Computed values

formula & space group & case & functional & remark & result \\
\hline
wurtzite AlN & P63mc & Hf on Al's site next to a vacancy of N, net spin 2 μB at charge 0 and 1 μB at charge -1 & HISS & such values missed their lab check & E$_{em}$^vert (e⁻ capture, initial q = 0) 1.03 eV; vertical defect-to-conduction-band transition energy, initial charge -1 2.50 eV; vertical luminescence energy for valence-band hole capture, initial defect charge -1 4.11 eV; vertical optical transition energy for hole ionization at q = 0 5.59 eV \\
aqueous AlCl2(H2O)-OAl(OH)2(H2O) + OH⁻ reaction (Al–O cleavage, Al2O3 cluster model) & - & 3 further explicit waters, etchant at 1 mol/L, hydrolysis & PBE0-D3(BJ)/SMD//B3LYP-D4 & this method missed its lab check; the change with temperature is unreliable; the metal has fewer neighbors than in many solids, so may react far more easily than its film; the metal may hold too few waters; ωB97M-V's barriers on metals are below measured ones; forms with a further bridge, which can be much lower, were left out & base-10 logarithm of the per-bond Eyring rate in s⁻¹ at 80 °C and an etchant concentration of 1 mol L⁻¹ 10.5 \\
Ta & Im-3m, no. 229 & Ta vacancy at the 1/2⟨111⟩ edge dislocation line, Burgers vector b = 1/2⟨111⟩, ξ = ⟨112⟩, glide on (110), linear defect density of 1 per 8.0 Å & RPBE on PBEsol geometries & the same calculation in r2SCAN missed its lab check & dislocation binding energy E$_b$ (E$_b$ > 0 means attraction) 1.80 eV \\
Hf segregant at the O-terminated Cu(111)/SiO$_2$(0001) coincidence interface (SiO$_2$ as α-quartz) & - & optimal segregation site, A = 0.66 nm² per solute, coincidence lattice of 4:1 surface meshes, azimuthal rotation 0°, SiO$_2$ strained by 2.8% and 2.8% & r2SCAN & an idealized interface, with no sites tried inside the SiO2 & shortest Hf–O interatomic distance involving the solute 1.90 Å; shortest Hf–Cu interatomic distance involving the solute 2.52 Å; Bader charge of the Hf solute 2.40 e; hafnium solute atomic volume from Voronoi analysis 12.4 Å³ \\
luzonite Ga3AlAs4 & P-43m & Y on Ga's site, an ordered alloy, in the growth that favours it most, with chemical potentials relative to the elements of -2.73 eV for Y and 0 eV for Ga & r2SCAN with HSE06 band edges & not checked against measurements & E$_f$(q = 0, E$_F$ = E$_{VBM}$) 2.25 eV; defect formation energy with E$_F$ halfway between the VBM and CBM 2.25 eV \\
AlF$_3$ & - & Al primary knock-on atom (PKA), α-AlF$_3$, 6 F neighbours, 176-atom supercell at 0 K, PKA direction ≈3° from [11-20], 38° from the closest bond direction, impact parameter 0.2 Å with the Al atom 4.8 Å ahead, single trajectory at E$_{PKA}$ = 61.6 eV & r2SCAN & not checked against measurements & trajectory maximum of E$_{pot}$ − E$_{pot}$(perfect crystal) 41.34 eV \\
a-SiO$_2$ with 4.1 surface OH sites per nm² & - & band of the rock of CH2 bonded to C and Si (the higher in wavenumber of 2 such; one mode per cell) at the reacting site after the step O-H* + Si(nPr)(OMe)3 → O-Si(nPr)(OMe)2* + MeOH, computational cell 1.5 nm² in area & r2SCAN+rVV10 & one small patch, and a learned potential made the glass; the product may have lower forms & share of the assigned vibration in the band 17 % \\
gas-phase dissociative ionization e⁻ + YCl2(OtBu) → YCl(OtBu)⁺ + Cl + 2 e⁻ & - & - & r2SCAN-D4//ωB97X-D3(BJ) & not checked against measurements & thermochemical reaction threshold ΔE(0 K) 11.08 eV \\
O-site vacancy in amorphous quaternary In–Sn–Zn–O, In:Sn:Zn = 4:1:1 & - & average over sites & HSE06 + transition-state theory with r2SCAN prefactors & a learned potential made the glass; not checked against measurements; leaves out hops that are too fast for the theory, which lowers the mean & base-10 logarithm of the transition-state-theory rate (per second) for the lowest-barrier vacancy hop, q = +2, 100 °C 3.7; base-10 logarithm of the transition-state-theory rate (per second) for the lowest-barrier vacancy hop, q = +2, 250 °C 6.4; base-10 logarithm of the transition-state-theory rate (per second) for the lowest-barrier vacancy hop, q = +2, 400 °C 7.9 \\
C-type Y$_2$O$_3$ & - & Y-site Fe, global-minimum configuration found for each charge state & r2SCAN & the supercell may bias an open shell's anisotropy; not checked against measurements & lowest eigenvalue of the elastic dipole tensor in charge state 0 (positive for lattice expansion) -12.1 eV; intermediate eigenvalue of the elastic dipole tensor in charge state 0 (positive for lattice expansion) -12.1 eV; highest principal component of the elastic dipole tensor, P$_{max}$ (charge state 0, positive for expansion of the host) -8.8 eV \\
amorphous In-Ga-Zn oxide (In:Ga:Zn = 5:1:6) & - & Zn atom (neighbours O at 1.88, 1.90 and 2.13 Å; H at 1.63 Å; nearest metal Zn at 2.78 Å; 1.63 Å from the defect) at an O vacancy holding one H (charge -1; as H on metal; the missing O was bonded to 1 In and 2 Zn; nearest metals Zn at 1.9 Å, Zn at 2.0 Å, In at 2.4 Å, In at 2.7 Å and Zn at 2.8 Å) & r2SCAN & not checked against measurements; a learned potential made the glass; metals trap two of the electrons, and in HSE06 such forms are almost never as stable as charge +1; without the cell's charged background, about 0.2 eV higher per unit of positive charge; with the core hole its sign may differ & Zn 1s BE shift (initial state only) vs. mean Zn BE of the defect-free film 0.73 eV; Zn 1s BE shift (initial state only, same atom, defective minus pristine) 0.64 eV \\
CoSi$_2$ & Fm-3m, no. 225 & Co-site Y, chemical potentials bounded by the elemental phases or spontaneous vacancy formation, competing compounds not considered & RPBE on r2SCAN geometries & not checked against measurements & Y impurity formation energy in the Co-rich limit, referenced to bulk Y 3.73 eV; Y impurity formation energy in the Si-rich limit, referenced to bulk Y 2.49 eV \\